DFT results

At the RPBE level, Ni-site P at the [1-10] symmetric tilt Σ3 (111) grain boundary in CsCl-type NiAl (solute concentration at the boundary of 1 atom/0.57 nm²) (remark: not checked against measurements) shows a segregation energy at the most stable site, relative to a substitutional site in bulk NiAl (negative = favorable segregation) of -1.26 eV.